According to LAK on r²SCAN geometries, an In atom (neighbours O at 1.98, 2.05, 2.11 and 2.20 Å; nearest metal Zn at 3.26 Å; 2.74 Å from the defect) at interstitial H (charge 0; as H on metal; nearest metals Zn at 1.8 Å, In at 2.7 Å, In at 3.0 Å, Zn at 3.4 Å and Zn at 3.5 Å) in low-density amorphous structure of InGaZnO4 at 5.24 grams per cubic centimetre (remark: a learned potential made the glass; this form is never the stable one in HSE06) has an integrated s spin density within the atom's PAW sphere of -0.003 electrons, a p component of the local spin magnetization in the PAW sphere of -0.004 electrons and a d-orbital spin population in the atom's PAW sphere of 0.000 electrons.